Calculated properties

At the HSE03 level, a freestanding sheet of WSeTe [P6₃mc] (2 layers) (remark: doubtful: the step to a band edge, which was taken from another method's bands, may not hold here) shows a theoretical smallest direct gap of 0.990 eV.

According to r2SCAN meta-GGA, a neutral W monovacancy in h-tungsten trioxide [P6/mmm] (24-atom cell, W-rich) has a formation energy of 17.30 eV.